Relaxed structures from a DFT study of S on C's site at the perfect screw dislocation in SiC (F-43m)

They can include metastable forms and reference structures, such as a clean host or a free molecule. Learned potentials proposed many of the starting structures, and made any amorphous part.

The defect in the dipole's cell (C287SSi288), relaxed in r2SCAN:
576
Lattice="16.3671 -15.1168 1.5399 15.8743 15.1168 -1.5401 0 0 12.3218" pbc="T T T"
Si 23.152 7.877 -0.742
C 10.646 7.188 -0.561
C 21.357 7.288 -0.585
Si 10.646 5.303 -0.516
Si 12.428 7.83 -0.458
Si 19.553 10.43 -0.455
C 14.236 4.709 -0.383
C 19.577 4.771 -0.441
Si 16.01 5.361 -0.379
C 16.003 7.247 -0.408
Si 17.781 7.896 -0.437
C 12.426 9.715 -0.425
C 17.773 9.783 -0.393
Si 14.2 10.367 -0.358
Si 14.26 2.824 -0.277
C 14.184 12.252 -0.245
Si 15.944 12.913 -0.215
C 10.921 -0.393 0.046
Si 31.354 0.308 0.023
C 15.884 14.798 -0.018
Si 4.426 0.369 0.072
Si 10.875 -2.28 0.294
C 4.376 2.249 0.301
Si 27.684 2.779 0.336
C 25.896 2.118 0.428
C 9.127 -2.989 0.524
Si 6.15 2.864 0.507
Si 9.095 -4.816 0.604
C 6.147 4.751 0.586
C 23.417 -5.38 0.658
Si 24.062 5.351 0.701
C 24.064 7.237 0.743
C 7.284 -5.357 0.845
Si 7.945 5.327 0.82
C 7.951 7.217 0.779
Si 25.216 -4.767 0.91
C 22.255 4.796 0.922
Si 9.747 7.822 0.938
C 25.216 -2.868 0.965
Si 22.259 2.937 0.995
Si 20.463 7.914 0.992
C 20.461 9.804 1.04
Si 5.424 -2.135 1.148
C 8.27 -0.461 1.121
C 9.805 2.143 1.074
C 11.554 4.683 1.068
Si 13.333 5.328 1.133
Si 18.683 5.391 1.109
C 13.325 7.214 1.099
C 18.68 7.277 1.086
Si 15.103 7.863 1.134
Si 11.533 10.346 1.104
C 3.653 -2.796 1.206
Si 27.013 -2.247 1.205
C 20.489 2.26 1.2
Si 11.576 2.795 1.176
C 16.908 4.741 1.17
C 15.094 9.749 1.174
Si 16.869 10.401 1.174
C 15.161 2.197 1.299
Si 16.927 2.856 1.273
C 16.843 12.286 1.289
Si 20.459 0.374 1.418
C 26.908 -0.373 1.461
C 18.733 -0.287 1.51
Si 9.947 0.265 1.46
Si 15.216 0.311 1.501
Si 28.677 0.28 1.548
C 5.32 -0.255 1.58
C 13.467 -0.349 1.551
Si 1.755 0.341 1.555
Si 13.513 -2.235 1.743
C 15.414 -12.922 1.755
Si 17.178 -12.268 1.776
C 17.077 -2.831 1.758
Si 18.832 -2.162 1.764
C 28.605 2.164 1.819
Si 3.476 2.873 1.844
C 17.154 -10.381 1.881
Si 13.573 -9.795 1.921
Si 18.927 -9.743 1.943
Si 15.344 -7.257 1.92
C 15.335 -5.369 1.881
Si 17.108 -4.718 1.879
C 11.752 -2.888 1.85
C 11.791 -10.442 1.987
C 13.566 -7.905 1.957
C 18.917 -7.856 1.968
C 20.692 -5.346 2.017
Si 11.763 -4.772 1.958
S 22.515 -2.791 1.968
Si 8.181 -2.248 2.011
Si 9.984 -7.284 2.125
Si 20.695 -7.247 2.065
C 9.985 -5.406 2.123
Si 6.999 0.443 2.109
C 7.055 2.307 2.1
Si 24.98 2.805 2.111
Si 22.508 -4.981 2.181
C 24.979 4.698 2.168
Si 23.088 0.468 2.344
Si 23.156 7.881 2.338
Si 6.378 -4.692 2.449
C 8.862 4.692 2.432
C 26.115 -5.41 2.482
C 6.387 -2.791 2.542
C 23.177 2.318 2.493
Si 8.862 2.8 2.496
Si 21.364 5.399 2.505
C 10.643 7.203 2.521
C 21.363 7.282 2.497
Si 24.593 -2.187 2.581
C 19.582 4.768 2.639
Si 10.649 5.313 2.565
Si 12.426 7.837 2.623
Si 17.779 7.894 2.643
Si 19.55 10.424 2.624
Si 19.594 2.887 2.741
C 14.231 4.705 2.697
Si 16.007 5.358 2.701
C 16.001 7.245 2.672
C 12.42 9.724 2.656
C 17.771 9.78 2.686
Si 14.196 10.373 2.724
C 27.893 -2.887 2.754
Si 2.732 -2.173 2.812
C 12.479 2.161 2.778
C 17.828 2.232 2.831
Si 14.253 2.817 2.804
C 14.174 12.259 2.839
Si 29.654 -2.232 2.854
Si 15.937 12.915 2.867
C 24.424 -0.48 2.999
C 21.426 -0.235 2.982
Si 12.529 0.28 3.04
Si 17.861 0.347 3.026
C 10.728 -0.376 3.13
C 2.633 -0.29 3.062
C 16.119 -0.317 3.066
C 29.595 -0.348 3.051
Si 26.05 0.273 3.141
Si 31.347 0.31 3.092
Si 4.367 0.36 3.144
C 15.872 14.801 3.065
C 18.078 -12.89 3.295
Si 14.502 -12.299 3.329
C 14.415 -2.864 3.297
Si 16.172 -2.202 3.262
C 14.478 -10.41 3.436
Si 16.254 -9.761 3.43
C 18.018 -5.335 3.446
Si 14.436 -4.749 3.412
C 19.765 -2.797 3.378
Si 10.832 -2.252 3.374
C 4.374 2.251 3.382
Si 27.694 2.794 3.427
C 19.829 -10.359 3.491
C 16.245 -7.872 3.461
Si 12.669 -7.284 3.515
Si 18.022 -7.227 3.493
C 12.665 -5.4 3.483
Si 19.795 -4.694 3.517
C 25.921 2.147 3.535
Si 10.893 -9.807 3.574
Si 21.61 -9.737 3.632
C 10.89 -7.924 3.62
C 21.611 -7.854 3.641
C 9.045 -2.819 3.6
Si 21.464 -2.034 3.63
Si 6.139 2.92 3.598
Si 9.065 -4.742 3.681
C 6.143 4.78 3.675
Si 23.414 -7.288 3.82
C 23.424 -5.396 3.779
Si 24.061 5.339 3.781
C 24.063 7.23 3.821
C 7.28 -5.343 3.926
Si 7.948 5.333 3.906
C 7.953 7.219 3.869
Si 25.242 -4.81 4.007
C 22.264 4.757 4.01
Si 9.748 7.824 4.035
C 25.294 -2.965 4.106
Si 22.277 2.868 4.09
C 11.548 4.673 4.147
Si 20.459 7.91 4.07
C 20.454 9.795 4.12
Si 5.425 -2.156 4.225
C 9.785 2.115 4.176
C 16.907 4.74 4.248
Si 13.33 5.323 4.212
Si 18.682 5.388 4.187
C 13.324 7.212 4.177
C 18.677 7.273 4.165
Si 15.103 7.863 4.212
Si 11.529 10.341 4.197
C 3.652 -2.806 4.284
Si 27.036 -2.26 4.33
C 20.493 2.265 4.284
Si 11.565 2.78 4.263
Si 16.926 2.855 4.35
C 15.095 9.75 4.252
Si 16.87 10.403 4.252
C 15.161 2.197 4.375
C 16.846 12.29 4.367
Si 20.534 0.399 4.506
C 13.465 -0.353 4.597
C 27.01 -0.382 4.583
C 5.26 -0.289 4.636
C 18.775 -0.278 4.591
Si 1.753 0.342 4.645
Si 15.213 0.31 4.561
Si 28.722 0.282 4.646
Si 6.98 0.416 4.624
Si 9.899 0.24 4.717
C 15.412 -12.92 4.833
C 17.077 -2.827 4.841
Si 13.508 -2.238 4.809
Si 17.178 -12.266 4.855
C 11.747 -2.895 4.906
Si 18.834 -2.162 4.86
C 28.62 2.167 4.903
Si 3.476 2.876 4.927
C 17.156 -10.378 4.961
Si 13.577 -9.789 5.004
Si 18.932 -9.735 5.023
C 13.569 -7.901 5.04
C 18.927 -7.847 5.047
Si 15.346 -7.254 5.003
C 15.336 -5.367 4.963
Si 11.76 -4.777 5.026
Si 17.109 -4.717 4.961
C 11.798 -10.432 5.073
Si 20.71 -7.219 5.147
C 20.708 -5.326 5.094
C 22.506 -2.812 5.117
Si 9.982 -7.289 5.187
C 9.982 -5.408 5.172
Si 22.496 -4.711 5.234
C 7.044 2.238 5.158
Si 24.966 2.785 5.2
Si 8.173 -2.301 5.267
C 24.97 4.689 5.254
Si 23.153 7.873 5.417
Si 6.367 -4.707 5.536
Si 24.323 -2.261 5.535
C 8.854 4.685 5.512
C 26.112 -5.412 5.592
C 6.367 -2.82 5.644
C 8.262 -0.471 5.607
C 23.159 2.25 5.614
Si 8.841 2.792 5.575
Si 10.647 5.302 5.645
Si 21.36 5.402 5.573
C 10.647 7.186 5.6
C 21.359 7.281 5.572
C 24.453 -0.485 5.735
C 19.579 4.768 5.718
Si 12.428 7.829 5.703
Si 17.78 7.897 5.721
C 12.427 9.713 5.737
Si 19.553 10.43 5.703
Si 19.59 2.886 5.82
C 14.235 4.71 5.776
Si 16.009 5.361 5.78
C 16.002 7.247 5.751
C 17.773 9.784 5.766
Si 14.2 10.367 5.804
C 27.894 -2.894 5.866
Si 2.737 -2.166 5.89
C 12.496 2.164 5.857
C 17.823 2.233 5.909
Si 14.259 2.824 5.881
C 14.185 12.253 5.92
Si 15.944 12.913 5.946
Si 29.651 -2.234 5.951
C 2.664 -0.283 6.145
C 16.102 -0.315 6.14
C 21.368 -0.296 6.088
Si 12.611 0.279 6.115
Si 17.857 0.348 6.093
C 15.885 14.799 6.141
C 10.919 -0.394 6.204
C 29.596 -0.349 6.159
Si 26.054 0.254 6.16
Si 31.345 0.31 6.186
Si 4.425 0.371 6.232
Si 23.059 0.462 6.244
Si 16.162 -2.2 6.34
C 18.076 -12.888 6.376
Si 14.509 -12.294 6.411
C 14.402 -2.86 6.375
C 14.484 -10.407 6.517
Si 16.257 -9.759 6.511
C 16.248 -7.872 6.542
C 18.015 -5.339 6.526
Si 14.43 -4.746 6.492
C 19.767 -2.808 6.454
Si 10.873 -2.281 6.453
Si 21.543 -2.149 6.532
C 4.376 2.251 6.461
Si 27.693 2.791 6.504
C 19.83 -10.354 6.572
Si 12.664 -7.28 6.596
Si 18.024 -7.226 6.571
C 12.656 -5.393 6.564
Si 19.792 -4.694 6.589
C 25.918 2.135 6.612
Si 10.887 -9.805 6.656
Si 21.609 -9.721 6.721
C 10.88 -7.912 6.701
C 21.612 -7.839 6.723
C 9.125 -2.99 6.684
Si 6.149 2.867 6.667
C 6.146 4.754 6.746
C 23.408 -5.348 6.834
Si 9.094 -4.817 6.764
Si 23.406 -7.242 6.887
Si 24.063 5.351 6.861
C 7.948 7.225 6.937
C 24.065 7.237 6.904
C 7.284 -5.36 7.005
Si 7.942 5.335 6.98
Si 25.204 -4.758 7.094
C 22.255 4.8 7.087
Si 9.747 7.818 7.1
Si 20.463 7.915 7.148
C 25.196 -2.87 7.182
C 9.805 2.141 7.234
Si 22.256 2.943 7.168
C 11.555 4.681 7.228
C 18.679 7.278 7.244
C 20.461 9.804 7.198
Si 5.424 -2.134 7.307
C 8.27 -0.462 7.281
Si 11.576 2.793 7.336
C 16.906 4.743 7.327
Si 13.334 5.326 7.293
Si 18.681 5.393 7.265
C 13.327 7.212 7.259
Si 15.104 7.862 7.293
C 15.097 9.747 7.333
Si 11.529 10.336 7.266
Si 16.87 10.4 7.333
C 3.653 -2.795 7.365
Si 26.973 -2.257 7.404
C 20.488 2.258 7.361
Si 16.922 2.857 7.429
C 16.846 12.286 7.449
C 15.157 2.198 7.456
Si 9.947 0.264 7.62
Si 20.469 0.367 7.581
C 26.915 -0.377 7.687
C 5.32 -0.254 7.739
C 13.463 -0.35 7.708
C 18.732 -0.287 7.671
Si 1.756 0.342 7.715
Si 15.21 0.312 7.655
Si 28.683 0.28 7.739
C 15.414 -12.919 7.916
Si 17.179 -12.264 7.937
C 17.069 -2.83 7.914
Si 13.507 -2.235 7.899
Si 18.829 -2.171 7.917
C 17.157 -10.377 8.042
C 15.333 -5.368 8.041
Si 17.106 -4.717 8.036
C 11.748 -2.888 8.009
C 28.612 2.166 7.986
Si 3.477 2.876 8.004
Si 13.577 -9.79 8.082
Si 18.932 -9.732 8.103
C 13.568 -7.902 8.118
C 18.928 -7.843 8.128
Si 15.345 -7.255 8.081
Si 11.761 -4.772 8.118
C 11.798 -10.434 8.151
Si 20.711 -7.208 8.225
C 20.708 -5.315 8.174
C 22.507 -2.786 8.192
Si 8.181 -2.249 8.171
Si 9.984 -7.284 8.286
C 9.984 -5.405 8.284
Si 22.501 -4.694 8.306
Si 7 0.443 8.268
C 7.055 2.307 8.259
Si 24.983 2.821 8.279
C 24.98 4.709 8.333
Si 23.155 7.885 8.497
C 26.118 -5.425 8.647
Si 6.378 -4.692 8.608
C 8.863 4.691 8.589
C 6.386 -2.791 8.702
Si 24.311 -2.246 8.737
Si 23.066 0.496 8.682
C 23.171 2.357 8.684
Si 8.862 2.8 8.655
Si 10.65 5.308 8.725
Si 21.356 5.412 8.663
C 10.646 7.194 8.68
C 21.36 7.291 8.656
C 19.576 4.775 8.795
C 16.001 7.244 8.833
Si 12.428 7.831 8.783
Si 17.779 7.894 8.803
C 12.425 9.716 8.815
C 17.772 9.78 8.846
Si 19.551 10.425 8.784
C 27.891 -2.899 8.92
C 12.479 2.16 8.938
Si 19.582 2.895 8.892
C 14.232 4.705 8.858
Si 16.007 5.358 8.861
Si 14.199 10.368 8.883
Si 2.734 -2.172 8.971
Si 29.653 -2.237 9.018
C 17.818 2.236 8.985
Si 14.252 2.817 8.963
C 14.182 12.253 8.996
Si 15.943 12.913 9.027
C 29.614 -0.352 9.22
C 2.635 -0.29 9.221
C 16.103 -0.317 9.219
C 21.39 -0.241 9.156
Si 12.528 0.279 9.2
Si 17.841 0.35 9.171
C 15.883 14.799 9.226
C 10.728 -0.376 9.291
Si 26.072 0.27 9.316
Si 31.359 0.309 9.255
Si 4.369 0.361 9.304
Si 16.156 -2.201 9.411
C 18.079 -12.888 9.455
Si 14.508 -12.297 9.492
C 14.404 -2.865 9.453
C 19.745 -2.798 9.515
Si 10.831 -2.251 9.535
Si 21.506 -2.111 9.542
C 4.374 2.251 9.542
C 14.481 -10.409 9.598
Si 16.256 -9.76 9.591
C 16.246 -7.872 9.622
C 12.663 -5.399 9.644
C 18.011 -5.336 9.605
Si 14.433 -4.75 9.571
C 24.372 -0.449 9.615
Si 27.7 2.798 9.587
C 19.83 -10.356 9.651
Si 10.895 -9.801 9.736
Si 12.669 -7.283 9.676
Si 18.023 -7.226 9.65
Si 19.786 -4.689 9.657
C 25.927 2.15 9.695
Si 21.61 -9.729 9.79
C 10.89 -7.92 9.781
C 21.61 -7.846 9.798
Si 9.065 -4.741 9.841
C 9.044 -2.818 9.761
Si 6.139 2.92 9.757
C 6.142 4.78 9.832
C 23.41 -5.363 9.912
Si 24.055 5.351 9.941
Si 23.403 -7.251 9.958
C 7.954 7.218 10.012
C 24.062 7.238 9.982
C 7.28 -5.34 10.087
Si 7.948 5.333 10.058
Si 25.223 -4.819 10.156
C 25.252 -2.986 10.232
Si 22.255 2.913 10.243
C 22.251 4.788 10.172
Si 9.749 7.818 10.188
Si 20.458 7.914 10.232
C 9.786 2.115 10.337
C 11.549 4.672 10.31
Si 18.68 5.39 10.348
C 13.325 7.21 10.339
C 18.677 7.275 10.326
C 20.454 9.798 10.282
Si 11.532 10.333 10.349
C 3.653 -2.806 10.444
Si 5.426 -2.156 10.386
C 20.474 2.281 10.43
Si 11.566 2.779 10.425
C 16.906 4.741 10.41
Si 13.331 5.322 10.375
Si 15.104 7.861 10.374
C 15.097 9.748 10.413
Si 16.872 10.401 10.414
Si 27.007 -2.28 10.466
C 15.159 2.197 10.536
Si 16.923 2.856 10.51
C 16.848 12.288 10.528
Si 20.471 0.413 10.619
C 27.039 -0.395 10.73
C 18.73 -0.275 10.734
Si 15.208 0.31 10.72
C 13.463 -0.353 10.758
C 5.261 -0.289 10.797
Si 1.758 0.341 10.806
Si 28.742 0.277 10.806
Si 6.981 0.417 10.784
Si 9.9 0.24 10.879
C 15.416 -12.921 10.995
Si 17.18 -12.267 11.016
C 17.05 -2.83 10.988
Si 13.506 -2.238 10.97
Si 18.789 -2.159 10.963
C 17.157 -10.379 11.122
C 15.332 -5.368 11.124
Si 17.102 -4.719 11.116
C 11.746 -2.894 11.068
C 28.621 2.162 11.063
Si 3.476 2.873 11.088
C 11.799 -10.43 11.234
Si 13.578 -9.789 11.164
Si 18.931 -9.737 11.183
C 13.568 -7.901 11.201
C 18.924 -7.85 11.208
Si 15.344 -7.255 11.162
C 20.697 -5.331 11.249
Si 11.76 -4.776 11.187
C 22.482 -2.826 11.225
Si 9.982 -7.285 11.348
Si 20.706 -7.223 11.301
C 9.982 -5.406 11.334
C 24.361 -0.459 11.32
C 7.044 2.239 11.318
Si 24.955 2.804 11.346
Si 22.48 -4.72 11.37
Si 8.174 -2.3 11.429
C 24.967 4.699 11.411
Si 24.298 -2.291 11.637
C 26.116 -5.422 11.74
Si 6.367 -4.705 11.697
C 23.145 2.278 11.737
Si 8.842 2.793 11.734
C 8.853 4.686 11.669
Si 21.354 5.413 11.739
C 6.368 -2.818 11.806
C 8.263 -0.47 11.769
C 27.9 -2.902 12
C 12.498 2.164 12.02
Si 19.585 2.89 11.978
Si 2.738 -2.167 12.052
Si 29.659 -2.238 12.099
C 17.82 2.233 12.071
C 21.299 -0.228 12.18
Si 26.026 0.242 12.223
Si 23.038 0.464 12.233
Si 21.321 -2.036 12.333
C 29.613 -0.354 12.312
C 2.665 -0.284 12.308
C 16.097 -0.316 12.303
Si 12.613 0.279 12.279
Si 17.845 0.349 12.25
C 18.078 -12.89 12.537
C 14.402 -2.861 12.539
Si 16.16 -2.2 12.501
Si 14.511 -12.296 12.572
C 19.693 -2.815 12.573
C 14.482 -10.41 12.678
C 19.828 -10.359 12.733
Si 16.255 -9.762 12.671
C 16.244 -7.875 12.702
Si 18.019 -7.232 12.729
C 12.656 -5.393 12.726
C 18.009 -5.343 12.687
Si 14.43 -4.747 12.654
Si 19.779 -4.707 12.731
Si 10.885 -9.802 12.816
Si 12.664 -7.28 12.757
Si 21.608 -9.731 12.879
C 10.88 -7.911 12.861
C 21.609 -7.849 12.881
Si 23.413 -7.279 13.033
